DFT results

## Ni in Fm-3m
PBEsol results
net magnetization: 0.66 μ_B/atom
experimental value: saturation moment per atom 0.604 μB (extrapolated to 0 K)

## trigonal ordered MoS1.5Se0.5 in P3m1, No. 156, +2.4% [11-20] uniaxial strain
PBE+D3(BJ) results
average lateral strain: -0.455 %

## Sr2MgWO6 in I4/m, +1% biaxial strain in the (001) plane
r2SCAN results
lowest zone-center optical phonon frequency (negative if imaginary): -47.56 cm⁻¹

## hexagonal ScAuGa in P6_3mc, No. 186, under biaxial strain of -1.6% in the (0001) plane
LAK results
average DOS within approximately ±0.2 eV of the Fermi level: 0.605 states/eV per atom